hexagonal TiOsP (space group P-62m), (10-10)-plane biaxial strain: -3%, cell clamped out of plane
functional: r2SCAN
remark: doubtful: the average over energy may be far from the value at the Fermi level itself, and can even change the other way
density of states within about 0.2 eV of the Fermi level: 0.646 states/eV per atom

tetragonal Zr4CBi4 (space group I4/mmm)
functional: RPBE
density of states within about 0.2 eV of the Fermi level: 0.917 states/eV per atom

RuCo (space group P3m1), -2% biaxial strain in the (0001) plane
functional: revPBE
density of states within about 0.2 eV of the Fermi level: 1.068 states/eV per atom
spin polarisation near the Fermi level: -0.78 %
largest spin moment on one atom: 1.408 μB

orthorhombic ordered TaW0.5Mo0.5P2 (space group Pmm2), -1% uniaxial strain parallel to [100]
functional: PBEsol
density of states within about 0.2 eV of the Fermi level: 0.425 states/eV per atom
energy relative to the unstrained cell: 1.157 meV/atom
uniaxial stress, positive in tension: -2.492 GPa

hexagonal Fe2CoNi (space group P-6m2)
functional: PBE
density of states within about 0.2 eV of the Fermi level: 1.397 states/eV per atom
mean Fermi velocity: 2.207 10⁵ m/s
spin polarisation near the Fermi level: -9.06 %
largest spin moment on one atom: 2.094 μB

B2 YZn (space group Pm-3m)
functional: PBEsol
remark: doubtful: the average over energy may be far from the value at the Fermi level itself, and can even change the other way
density of states within about 0.2 eV of the Fermi level: 1.141 states/eV per atom

rhombohedral Li2Cl3 (space group R-3c)
functional: PBEsol
density of states within about 0.2 eV of the Fermi level: 0.688 states/eV per atom

hexagonal CrN (space group P6_3/mmc)
functional: PBE
density of states within about 0.2 eV of the Fermi level: 0.714 states/eV per atom

PdPtTe2 (space group P-3m1), -1.2% uniaxial strain along [1-100]
functional: revPBE
density of states within about 0.2 eV of the Fermi level: 0.501 states/eV per atom

CSi2 (space group Imm2)
functional: r2SCAN
density of states within about 0.2 eV of the Fermi level: 0.125 states/eV per atom

monoclinic Pt3PdGeSi3 (space group Pm), keeping the Pt3NiGeSi3 lattice
functional: r²SCAN+rVV10
density of states within about 0.2 eV of the Fermi level: 0.234 states/eV per atom

orthorhombic TaTi3Si4 (space group Pmmm), biaxially strained by -0.8% in the (001) plane
functional: LDA
density of states within about 0.2 eV of the Fermi level: 0.549 states/eV per atom
energy relative to the unstrained cell: 0.833 meV/atom
mean in-plane stress, positive in tension: -1.391 GPa

tetragonal CaSn2Sb2 (space group I4/mmm), pressurized to 4 GPa
functional: revPBE
density of states within about 0.2 eV of the Fermi level: 0.455 states/eV per atom

orthorhombic PdPtSn2 (space group Pmn2_1), shear strain of +4.5% between the [010] and [100] directions
functional: PBEsol
density of states within about 0.2 eV of the Fermi level: 0.253 states/eV per atom
energy relative to the unstrained cell: 9.740 meV/atom
shear stress: 3.593 GPa

YHF (space group F-43m), at 12 GPa
functional: r2SCAN
density of states within about 0.2 eV of the Fermi level: 0.350 states/eV per atom
mean Fermi velocity: 4.946 10⁵ m/s

hexagonal KGeAsCl2 (space group P-6m2), pressurized to 3 GPa
functional: PBE
density of states within about 0.2 eV of the Fermi level: 1.089 states/eV per atom

rhombohedral AsRuO3 (space group R3m), biaxially strained by -1.6% in the (0001) plane
functional: LDA
density of states within about 0.2 eV of the Fermi level: 0.620 states/eV per atom
energy relative to the unstrained cell: 4.128 meV/atom
mean in-plane stress, positive in tension: -3.128 GPa

Pt3Ge (space group C2/m), at 6 GPa
functional: PBEsol
remark: doubtful
density of states within about 0.2 eV of the Fermi level: 0.228 states/eV per atom

BiCoS3 (space group P4mm), -2% uniaxial strain along [001]
functional: PBEsol
density of states within about 0.2 eV of the Fermi level: 0.828 states/eV per atom
uniaxial stress, positive in tension: -0.259 GPa

Hf2Zr2C3N (space group R-3m), +1.2% biaxial strain in the (0001) plane
functional: LDA
density of states within about 0.2 eV of the Fermi level: 0.164 states/eV per atom

orthorhombic ordered Ge0.5SiSn0.5C (space group Imm2)
functional: TPSS
density of states within about 0.2 eV of the Fermi level: 0.248 states/eV per atom

rhombohedral SrCu2Ga (space group R-3m), +1% uniaxial deformation along [0001], cell otherwise fixed
functional: PBE
density of states within about 0.2 eV of the Fermi level: 0.478 states/eV per atom
mean Fermi velocity: 6.345 10⁵ m/s

tetragonal Li4Cu2GeSb (space group P-4m2)
functional: LAK
density of states within about 0.2 eV of the Fermi level: 0.208 states/eV per atom

trigonal ZrWHf2N4 (space group P-3m1)
functional: revTPSS
density of states within about 0.2 eV of the Fermi level: 0.445 states/eV per atom

orthorhombic TiVCo2 (space group Pmm2)
functional: PBE
density of states within about 0.2 eV of the Fermi level: 1.257 states/eV per atom
mean Fermi velocity: 2.361 10⁵ m/s

tetragonal Zr2SbN2 (space group I4/mmm), pressurized to 2 GPa
functional: WC
density of states within about 0.2 eV of the Fermi level: 0.130 states/eV per atom

orthorhombic La2IrSn4 (space group Amm2), biaxially strained by +3% in the (010) plane
functional: SCAN
density of states within about 0.2 eV of the Fermi level: 0.479 states/eV per atom

Hf2Rh (space group I4/mcm), -1% biaxial strain in the (100) plane
functional: PBEsol
density of states within about 0.2 eV of the Fermi level: 1.403 states/eV per atom
energy relative to the unstrained cell: 0.454 meV/atom
mean in-plane stress, positive in tension: -0.339 GPa

cubic MnPtAgGa (space group F-43m)
functional: PBEsol
density of states within about 0.2 eV of the Fermi level: 0.453 states/eV per atom
mean Fermi velocity: 6.446 10⁵ m/s
spin polarisation near the Fermi level: -23.88 %
largest spin moment on one atom: 3.598 μB

tetragonal Sb2IrCoO6 (space group P4mm)
functional: rev-vdW-DF2
density of states within about 0.2 eV of the Fermi level: 0.503 states/eV per atom
spin polarisation near the Fermi level: -21.76 %
largest spin moment on one atom: 0.966 μB

rhombohedral Ta3W2C5 (space group R-3m), biaxially strained by +1.5% in the (0001) plane
functional: r2SCAN
remark: doubtful
density of states within about 0.2 eV of the Fermi level: 0.338 states/eV per atom

monoclinic PtPdNi2Ge4 (space group Pm), biaxially strained by -2.4% in the (001) plane
functional: PBEsol
density of states within about 0.2 eV of the Fermi level: 0.299 states/eV per atom
energy relative to the unstrained cell: 13.17 meV/atom
mean in-plane stress, positive in tension: -5.936 GPa